{"compound": "Cu4LaS4Te4Y3", "space_group": "#1", "method": "PBEsol", "m_h* (harmonic average over directions) [m_0]": 0.377, "shear modulus (VRH average) [GPa]": 35.55, "Young's modulus (Voigt–Reuss–Hill average) [GPa]": 91.68, "highest phonon frequency at q = 0 for the cell used in the calculation [cm^-1]": 305.3, "mixing energy relative to YCuSTe and LaCuSTe in the P21/c structure [meV/atom]": 2.116, "Poisson's ratio from the Hill-averaged bulk and shear moduli": 0.290}
{"compound": "yttrium copper selenide (YCu3Se3)", "space_group": "#148", "system": "Ni substituting for Cu, substituted fraction x = 1/12", "method": "PBEsol", "remark": "doubtful", "M_tot per cell [Bohr magnetons]": 0.385, "maximum spin magnetic moment on a single atom [Bohr magnetons]": 0.261}
{"compound": "O9Te4", "space_group": "#148", "system": "Bi substituting for Te (6-fold site), substituted fraction x = 1/8", "method": "CAM-B3LYP", "remark": "doubtful", "M_tot per cell [Bohr magnetons]": 0.250, "maximum spin magnetic moment on a single atom [Bohr magnetons]": 0.022}
{"compound": "Y8BiTe4Se3", "space_group": "R-3m", "system": "neutral Se interstitial, 32-atom cell, from the pure elements", "method": "r2SCAN+D3(BJ)-ATM", "remark": "doubtful: it includes the strain energy of another functional's geometry", "formation energy [eV]": 0.54}
{"compound": "intermetallic Y2ZnAl3", "space_group": "#69", "system": "neutral missing Y atom (next to 8 Al, 2 Y and 4 Zn), calculated in a cell of 36 atoms", "method": "SOGGA", "DOS near E_F (about ±0.4 eV) [states/eV per atom]": 0.508}
{"compound": "yttrium copper telluride (Y2CuTe)", "space_group": "#63", "system": "(010) slab, 11.2 Å slab", "method": "r2SCAN", "work function Φ [eV]": 3.74}
{"compound": "Cd2HgSe2Te", "space_group": "#8", "system": "neutral Te antisite on the Se site (next to 3 Cd and 1 Hg), 36-atom supercell, referenced to the pure elements", "method": "PBEsol", "formation energy [eV]": 0.35}
{"compound": "intermetallic Fe2Pt3Ni3", "space_group": "#47", "system": "neutral Pt antisite on the Ni site (site 3 of 3), 32-atom supercell, referenced to the pure elements", "method": "PET-OMat-S (machine-learned potential)", "formation energy [eV]": 0.16}
{"compound": "intermetallic Mo3WPt4", "space_group": "#42", "method": "PBEsol", "formation energy per atom [eV/atom]": -0.34}
{"compound": "strontium tungsten oxide (SrW2O6)", "space_group": "#12", "system": "(010) slab, 8.8 Å slab", "method": "v2-sregTM", "VBM depth below vacuum [eV]": 5.97}
{"compound": "alpha-copper gallium oxide", "system": "Ru substituting for Ga, doped with 25% ruthenium", "method": "SCAN+rVV10", "remark": "doubtful: the run may have ended in a false, metastable or unconverged electronic or spin state", "maximum spin magnetic moment on a single atom [Bohr magnetons]": 0.743}
{"compound": "intermetallic BaRh2Zn2(100)", "space_group": "#139", "system": "11.2 Å slab", "method": "PBEsol", "surface energy γ [J m⁻²]": 1.13}
{"compound": "GaSe (gallium selenide)", "space_group": "#187", "system": "Li substituting for Se (site 1 of 2), substituted fraction x = 1/16", "method": "rVV10", "remark": "doubtful", "ΔE_sub [eV]": 1.75}
{"compound": "Sr3As2 (strontium arsenide)", "space_group": "#71", "system": "(010) slab, 11.9 Å slab", "method": "rev-vdW-DF2", "conduction band minimum below the vacuum level [eV]": 2.97}
{"compound": "tantalum niobium molybdenum phosphide (TaNbMoP3)", "space_group": "#8", "system": "neutral Mo antisite on the Ta site, calculated in a cell of 36 atoms", "method": "OFR2", "DOS near E_F (about ±0.4 eV) [states/eV per atom]": 0.416}
{"compound": "cadmium mercury zinc sulfide (Cd3HgZn3S7)", "space_group": "#160", "system": "neutral missing Zn atom (site 3 of 3), calculated in a cell of 42 atoms", "method": "PBEsol", "remark": "doubtful", "M_tot per cell [Bohr magnetons]": 0.499, "maximum spin magnetic moment on a single atom [Bohr magnetons]": 0.108}
{"compound": "cinnabar-type cadmium telluride", "system": "Pb substituting for Cd, substituted fraction x = 1/12", "experimental value": "undoped CdTe (F-43m): band gap = 1.45 eV (298 K)", "method": "r2SCAN0", "calculated largest spacing between adjacent energy levels near the Fermi level [eV]": 1.867, "calculated gap between the highest occupied and lowest unoccupied levels [eV]": 1.867}
{"compound": "intermetallic Nb8Au(110)", "space_group": "#139", "system": "6.8 Å slab", "method": "r2SCAN", "DOS near E_F (about ±0.2 eV) [states/eV per atom]": 1.210}
{"compound": "MgS4Se2Zn5", "space_group": "#8", "method": "r2SCAN", "unit-cell parameter a [Å]": 20.29, "cell length b [Å]": 3.905, "unit-cell parameter c [Å]": 6.403}
{"compound": "YSc2Ni3", "space_group": "P4/mmm", "system": "(110) surface, 4.5 Å film", "method": "optPBE-vdW", "DOS near E_F (about ±0.2 eV) [states/eV per atom]": 0.802}
{"compound": "intermetallic VRh3(0001)", "space_group": "#194", "system": "12.8 Å slab", "method": "vdW-DF-cx", "remark": "doubtful: it includes the strain energy of another functional's geometry", "surface energy γ [J m⁻²]": 2.88}
{"compound": "NiAg2Al4", "space_group": "I4mm", "system": "(100) surface, 4.3 Å film", "method": "HSE06", "work function Φ [eV]": 4.29}
{"compound": "hexagonal GST-147", "system": "Co substituting for Ge, substituted fraction x = 1/4", "experimental value": "GeSb4Te7 (amorphous): optical gap = 0.5 eV (film, optical transmission)", "method": "r2SCAN+rVV10", "remark": "doubtful: the moment doesn't fit the electron count, so bands are partly filled on this k-mesh", "calculated largest spacing between adjacent energy levels near the Fermi level [eV]": 0.294, "calculated gap between the highest occupied and lowest unoccupied levels [eV]": 0.000}
{"compound": "AuPS2", "system": "neutral missing P atom in a sheet, 32-atom supercell, referenced to the pure elements", "method": "SevenNet-l3i5+D3(BJ) (machine-learned potential)", "formation energy [eV]": 0.86}